{"compound": "BaCo4InO7", "space_group": "P1", "method": "r2SCAN+U", "rms displacement at 298 K (Ba, a) [Å]": 0.116, "rms displacement at 298 K (Ba, b) [Å]": 0.111, "rms displacement at 298 K (Ba, c) [Å]": 0.129, "rms displacement at 298 K (Co, a) [Å]": 0.087, "rms displacement at 298 K (Co, b) [Å]": 0.087, "rms displacement at 298 K (Co, c) [Å]": 0.090}
{"compound": "CaGa2As2", "space_group": "P63/mmc", "method": "r2SCAN + SOC", "remark": "The undoped crystal's own electrons and holes change the coefficient by 10 μV/K or more up to 10¹⁸ per cm³ at 600 K and up to 10¹⁹ at 900 K, and the second set's often at heavier doping and lower temperature too. Those values hang on the gap, and on giving electrons and holes the same relaxation time. r2SCAN usually makes a gap too narrow. HSE06 gives these bands a gap of 0.47 eV", "undoped carriers of each sign (300 K) [per cm³]": 3.1e+16, "undoped carriers of each sign (600 K) [per cm³]": 1.2e+18, "undoped carriers of each sign (900 K) [per cm³]": 5.6e+18}
{"compound": "goethite (FeO(OH))", "space_group": "Pnma", "system": "at 300 K", "method": "r2SCAN+U", "lattice thermal conductivity within one 100 nm grain (a) [W/(m K)]": 5.8, "lattice thermal conductivity within one 100 nm grain (b) [W/(m K)]": 14, "lattice thermal conductivity within one 100 nm grain (c) [W/(m K)]": 5.4}
{"compound": "Ag4Bi3InS8", "space_group": "R-3m", "system": "electrons", "method": "HSE06 + SOC", "highest power factor over relaxation time (with a coefficient of at least 100 microvolt per K, 600 K) [×10¹⁰ W/(m K² s)]": 3.9}
{"compound": "ordered Cd0.5Zn0.5S", "space_group": "Pmc21", "system": "at 300 K", "method": "r2SCAN", "cubic forces at classical thermal displacements percent of harmonic": 22, "four phonon percent of heat carrying phonons scattering": 23, "tunnelling percent of conductivity": 1}
{"compound": "1T-PtS2", "space_group": "P-3m1", "system": "at 300 K", "method": "r2SCAN+rVV10", "median speed (heat carriers along the best direction) [km/s]": 2.6, "median lifetime (heat carriers along the best direction) [ps]": 42}
{"compound": "W3MoTe6Se2", "space_group": "P3m1", "system": "holes", "method": "r2SCAN + SOC", "remark": "The undoped crystal's own electrons and holes change the coefficient by 10 μV/K or more up to 10¹⁹ per cm³ at 300 K, up to 10¹⁹ at 600 K and up to 10²⁰ at 900 K, and the second set's often at heavier doping and lower temperature too. Those values, of which some even have their sign reversed, hang on the gap, and on giving electrons and holes the same relaxation time. r2SCAN usually makes a gap too narrow. HSE06 gives these bands a gap of 0.30 eV", "Seebeck coefficient at 600 K (doping 1e+18 per cm³) [μV/K]": -34, "Seebeck coefficient at 600 K (doping 1e+19 per cm³) [μV/K]": 51, "Seebeck coefficient at 600 K (doping 1e+20 per cm³) [μV/K]": 130, "Seebeck coefficient at 600 K (doping 1e+21 per cm³) [μV/K]": 63}
{"compound": "anti-bixbyite tricalcium dinitride", "system": "at 600 K", "method": "r2SCAN", "frequency below which heat is carried in 100 nm grains (50%) [cm-1]": 71, "frequency below which heat is carried in 100 nm grains (90%) [cm-1]": 189}
{"compound": "WMoSe3S", "space_group": "P-6m2", "method": "r2SCAN + SOC", "remark": "The undoped crystal's own electrons and holes change the coefficient by 10 μV/K or more up to 10¹⁸ per cm³ at 600 K and up to 10¹⁹ at 900 K, and the second set's often at heavier doping and lower temperature too. Those values, of which some even have their sign reversed, hang on the gap, and on giving electrons and holes the same relaxation time. r2SCAN usually makes a gap too narrow. HSE06 gives these bands a gap of 0.79 eV", "undoped Seebeck coefficient (a, 300 K) [μV/K]": -228, "undoped Seebeck coefficient (a, 600 K) [μV/K]": -173, "undoped Seebeck coefficient (a, 900 K) [μV/K]": -130}
{"compound": "PrAgPb", "space_group": "P63mc", "method": "HSE06", "undoped conductivity over relaxation time (300 K) [×10¹⁸ per Ω m s]": 56, "undoped conductivity over relaxation time (600 K) [×10¹⁸ per Ω m s]": 56, "undoped conductivity over relaxation time (900 K) [×10¹⁸ per Ω m s]": 58}
{"compound": "Ba3OSe2", "space_group": "C2/c", "method": "r2SCAN+rVV10", "rms displacement at 298 K (Se, a) [Å]": 0.148, "rms displacement at 298 K (Se, b) [Å]": 0.117, "rms displacement at 298 K (Se, c) [Å]": 0.116}
{"compound": "CrTeS", "space_group": "P3m1", "method": "r2SCAN+rVV10", "vibrational free energy (50 K) [meV/atom]": 33, "vibrational free energy (100 K) [meV/atom]": 29, "vibrational free energy (200 K) [meV/atom]": 10, "vibrational free energy (298 K) [meV/atom]": -20, "vibrational free energy (600 K) [meV/atom]": -153, "vibrational free energy (1000 K) [meV/atom]": -388}